formula; symmetry; case; method; remark; result
Ti3AlO; Cmcm; (010) surface, ending in Ti over 2 O; r2SCAN; -; work function 3.09 eV
T2-V5SiB2(101); -; terminated by half a layer of V over V and B; r2SCAN; -; work function 3.71 eV
ordered Cd0.2Zn0.8Se0.8S0.2; Imm2, no. 44; H interstitial (H_{i}); HSE06; -; "transition level above valence band (+1/-1) 1.88 eV; transition level below conduction band (+1/-1) 0.42 eV"
V2W2Mo3; C2/m; (001) surface, ending in Mo over V and, on the other side, ending in V over W; r2SCAN; -; "mean surface energy 3.55 J/m²; mean tensile surface stress averaged over directions 2.5 N/m"
HfSiO4; I41/amd; Ti on Hf's site next to Y on Hf's site; r2SCAN; -; "transition level above valence band (-1/-2) 3.74 eV; transition level above valence band (-2/-3) 5.89 eV"
HgGaSbTe; R3m, no. 160; -; r2SCAN+rVV10; -; formation energy -0.18 eV per atom
wurtzite AlN; P63mc, no. 186; Pd interstitial (Pd_{i}); HSE06; -; "transition level above valence band (+3/+2) 0.26 eV; transition level below conduction band (+3/+2) 5.34 eV; transition level above valence band (+2/+1) 1.34 eV; transition level below conduction band (+2/+1) 4.26 eV"
SrAg2MnV2O8; C2/c; (001) surface, ending in half a plane of SrO2 over V; r2SCAN+U; -; moment within spheres of topmost atoms (Mn) 4.17 μB
Li3NbO4; P2/c, no. 13; Nb vacancy defect (Vac_{Nb}); r2SCAN with HSE06 band edges; further charges may be stable; "unpaired electrons (charge 0) 1; unpaired electrons (charge -1) 0.00; unpaired electrons (charge -2) 1; unpaired electrons (charge -4) 1; unpaired electrons (charge -5) 0.00"
BaYCuTe3; Cmcm; Cu vacancy; DD-RSH-CAM; -; "transition level above valence band (0/-1) 0.02 eV; transition level below conduction band (0/-1) 1.34 eV"
WAs2; C2/m; (001) surface, ending in As over W; r2SCAN; -; work function 5.28 eV
UO2Cl2; Pnma; interstitial H; r2SCAN with HSE06 band edges; -; "transition level above valence band (+1/0) 1.63 eV; transition level below conduction band (+1/0) 1.80 eV"
C11H18CdO10(100); P-1, no. 2; terminated by O (out of H2O) over H (out of CH2), H (out of HO), CO2 (out of CHO2), H (out of CHO2), O (out of HO), CH (out of CH2), 2 H (out of H2O) and 2 C; r2SCAN+rVV10; -; surface energy 0.31 J/m²
BaCuSi2P3; P21/m, no. 11; C atom occupying a P lattice site (C_{P}), 2e site (0.91, 0.25, 0.37); r2SCAN with HSE06 band edges; -; "transition level above valence band (0/-1) 0.03 eV; transition level below conduction band (0/-1) 1.10 eV"
Pb2O3; P21/c, no. 14; C atom occupying an O lattice site (C_{O}), 4e site (0.06, 0.07, 0.36); r2SCAN with HSE06 band edges; further charges may be stable; "transition level above valence band (+4/+3) 0.41 eV; transition level below conduction band (+4/+3) 1.58 eV; transition level above valence band (+3/+2) 0.58 eV; transition level below conduction band (+3/+2) 1.41 eV; transition level above valence band (+2/0) 1.15 eV; transition level below conduction band (+2/0) 0.84 eV"
byströmite (MgSb2O6); -; (101) slab, terminated by half a layer of O over half a layer of Mg, half a layer of O and O; r2SCAN; -; tensile surface stress averaged over directions 0.2 N/m